First-principles data

We ran evGW0 on Mg3ZnO4 (Pmmm) and found that its computed E_gap is 6.23 eV.
When CaC2-III is calculated with DFT-HSE06, the computed E_gap is 3.59 eV.
We ran DFT-r2SCAN on CrTi2N3 (Immm) and found that its computed E_gap is 0.00 eV.
We ran DFT-r2SCAN on Nb31Se4S4 (C2/m) and found that its computed E_gap is 0.00 eV.